DFT results

When BaC$_{6}$F [P6$_{3}$/mmc] is calculated with DFT (r2SCAN), the total magnetic moment per atom is 0.0 μB/atom. When Ti$_{2}$NbTe$_{6}$ [P-31m] is calculated with r2SCAN+D4 (remark: the magnetic order is undecided), the total magnetic moment per atom is 0.0 μB/atom.